DFT results

ωB97M-V/C-PCM//B3LYP-D4 gives Si–Si bond breaking by F⁻ attack on Si(SiH3)(OH)2-SiH3 in water (cluster model for Si) (3 further explicit waters, etchant at 1 mol/L, associative path) (remark: this method missed its lab check) a ΔGPC relative to isolated reactants (T = 25 °C) of -92.0 kJ/mol.